Simulation summary

With PET-OMAD-S (machine-learned potential), we obtain for MgNb₂Ir₃ (P4/mmm) a bulk modulus of 201 GPa.